We ran HSE06+D3(BJ) on a neutral Ga monovacancy (V_Ga) (site 3 of 7) in InGa₇TeSe₇ (P1) (supercell size: 32 atoms) and found that its calculated widest gap in the density of states around E_F is 0.973 eV and its calculated energy gap between occupied and unoccupied states is 0.000 eV.

When GeSi₇ (R-3m) is calculated with MS0, the average DOS within approximately ±0.4 eV of the Fermi level is 0.445 states/eV per atom.

We ran DFT-PBEsol on a (100)-oriented slab of CsCdAs (slab thickness of about 9 Å, indexed in the ordered cell, As atoms nearest the surface replaced with P) and found that its conduction band minimum below the vacuum level is 2.38 eV.

We ran optB88-vdW on LaRhAsO (P4/nmm) and found that its average DOS within approximately ±0.4 eV of the Fermi level is 0.477 states/eV per atom.

When a (001)-oriented slab of HfZrCuSi₄ (slab thickness of about 7 Å, indexed in the ordered cell, Cu atoms nearest the surface replaced with Zn) is calculated with DFT-PBEsol, the E_vac − E_F is 4.42 eV.

We ran r²SCAN+D3(BJ) on the MgCdZn₂O₄ (100) surface (I-4m2) (film thickness 11.1 Å) and found that its conduction band minimum below the vacuum level is 3.53 eV.

We ran DFT-HSE06 on Be3HgTe2S2 (Cmm2) and found that its bulk modulus is 66 GPa.

When a 2D slab of WMoS₃Se (C2/m) (1L) is calculated with r²SCAN+rVV10 (remark: doubtful), the direction-averaged hole mass m_h (harmonic mean) is 0.490 m_0.

We ran DFT (LDA) on Al substituting for Ni (site 5 of 6) in Co5Pt3Ni6 (P3m1) (16.7% Al) and found that its average DOS within approximately ±0.4 eV of the Fermi level is 1.343 states/eV per atom, its spin polarisation in the vicinity of the Fermi level is -55.38 %, its total magnetic moment per cell is 11.29 Bohr magnetons and its highest spin magnetic moment among all atomic sites is 1.787 Bohr magnetons.

We ran HISS on La₄Ni₆Pt₂SiGe₇ (I-42m) and found that its average DOS within approximately ±0.4 eV of the Fermi level is 0.403 states/eV per atom and its enthalpy of mixing ΔH_mix from the P-4m2 end members La₂Ni₃PtGe₄ and La₂Ni₃PtSi₄ is 1.921 meV atom⁻¹.

When Si-site Co (Co_Si) (site 4 of 5) in silicon carbide (P3m1) (site fraction 1/20) is calculated with DFT-PBEsol (remark: doubtful), the substitution energy E_sub is 3.78 eV.

When the GaAlS₂Se (010) surface (Cm) (film thickness 5.6 Å) is calculated with r²SCAN+rVV10 (remark: doubtful: the cells may differ in a second way, such as a distortion that only some of them made, so their differences needn't come from the stated change), the conduction band minimum below the vacuum level is 4.01 eV.